{"formula": "Ca2SnZrO6", "sg": "Fm-3m", "case": "at 15 GPa", "xc": "DFT (PBEsol)", "calculated VBM–CBM gap [eV]": 4.3}
{"formula": "Ta6HfSiC4", "sg": "P-6m2", "xc": "MACE-MPA-0 (machine-learned potential)", "lowest zone-centre optic mode frequency (negative when imaginary) [cm⁻¹]": 33.75}
{"formula": "PbHgSSe", "sg": "P4/mmm", "xc": "DFT (PBEsol)", "mean density of states in a window of roughly ±0.2 eV centred on EF [states/eV per atom]": 0.263, "Fermi-surface average of vF [10⁵ m/s]": 6.447}
{"formula": "Sn2CSi5", "sg": "P-42m", "xc": "r2SCAN meta-GGA", "enthalpy of formation [eV/atom]": 0.4}
{"formula": "Cd2Zn6S5Se3", "sg": "P3m1", "case": "(11-20) biaxial strain, ε∥ = +1.5%, ε⊥ = 0", "xc": "DFT (PBEsol)", "electron effective mass m* [m_0]": 0.11}
{"formula": "cubic barium metatitanate", "case": "under biaxial strain of +2% in the (111) plane", "xc": "GW (G0W0 from PBEsol)", "calculated VBM–CBM gap [eV]": 2.9, "experiment": "unstrained BaTiO3 (Pm-3m): band gap = 3.41 eV (thermal gap from high-temperature equilibrium conductivity (above 600 C), conductivity minimum vs PO2)"}
{"formula": "FeTaSe4", "case": "freestanding sheet, +2.4% uniaxial strain along the shortest lattice vector", "xc": "DFT (PBE)", "remark": "without LO-TO splitting", "highest-frequency Γ mode without LO–TO splitting [cm⁻¹]": 306}
{"formula": "Mg3SSeTe", "sg": "P3m1", "xc": "revPBE+D3(BJ)", "remark": "doubtful: it includes the strain energy of another functional's geometry", "enthalpy of formation [eV/atom]": -1.1}